- Sr3Ca3CoCu2Al3 (space group Cm), at 2 GPa: PBEsol lowest optical phonon at the zone centre (negative if imaginary) 64.12 cm⁻¹
- ordered Sn0.5Ge0.5 (space group P3m1), -0.75% biaxial strain in the (11-20) plane: PBEsol (remark: without LO-TO splitting) highest zone-center phonon frequency 250 cm-1
- Ca2MgY3Te3Se3 (space group Cm): r²SCAN formation energy -1.75 eV/atom
- LiSbAs2 (space group I-42d): HISS calculated smallest direct gap 1.753 eV, hole mass (harmonic mean over directions) 0.259 m_e